Computed values

| formula | space group | theory | incompressibility [GPa] |
|---|---|---|---|
| U3Ga5 | Cmmm | PET-OMat-S (machine-learned potential) | 82 |
| BaSr2Zn3O6 | C2 | PBEsol | 97 |
| MnFeNi5Ga | Amm2 | PBEsol | 187 |
| W8Mo | I4/mmm | EAM (force field) | 301 |